[r2SCAN+rVV10] Cs2TeO3 [P321]: cell volume per atom = 25.6 Å³/atom
[r2SCAN meta-GGA] Ag2NaHS2 [P3m1, trigonal]: cell volume per atom = 18.4 Å³/atom
[r2SCAN meta-GGA] Pt2LaSrSb2 [P-3m1, trigonal]: cell volume per atom = 26.5 Å³/atom
[r2SCAN meta-GGA] AlY3S6 [R3, rhombohedral]: cell volume per atom = 23.1 Å³/atom